First-principles data

formula & case & functional & site spin magnetisation (Voronoi-cell integration) [electrons] \\
\hline
4H-carborundum & complex formed by a vanadium substitutional on silicon and a hydrogen interstitial defect, 4H polytype, charge -2, spin 1, on the quasi-cubic site of Si, about Cs symmetry, nucleus: Si with 4 C at 1.82 to 1.90 Å, 3.11 Å from the atom with the most spin, mean of 2 alike & PBEsol on HSE06 geometries & 0.014 \\
monoclinic gallium sesquioxide & nearest-neighbor $\mathrm{Hf_{Ga}}$–$\mathrm{Mg_{Ga}}$ pair, charge +1, spin 1/2, on the Ga site with 6 O at a mean 2.00 Å and the Ga site with 6 O at a mean 2.00 Å, about C1 symmetry, nucleus: Mg with 6 O at 1.98 to 2.12 Å, part of the defect, 2.12 Å from the atom with the most spin & PBEsol on HSE06 geometries & -0.003 \\